r2SCAN gives an ultrathin sheet of HfSn₃Te₆S₂ (remark: doubtful) an alloy formation energy referenced to the corresponding HfSn₃S₈ and HfSn₃Te₈ sheets of 5.018 meV/atom.